formula  system  theory  remark  length of the shortest adsorbate-to-surface C-Y bond [Å]  length of the shortest adsorbate-to-surface O-Y bond [Å]  length of the shortest adsorbate-to-surface C-O bond [Å]  largest change in C-O bond length on adsorption [Å]  largest change in Mo-C bond length on adsorption [Å]
Mo(CO)₆ adsorbed on fluorinated bixbyite Y₂O₃(111) with 3.1 bridging F per nm²  molecular adsorption, coverage 0.52 nm⁻²  r2SCAN+rVV10  a bond of the surface opens  3.02  2.33  1.26  0.216  0.202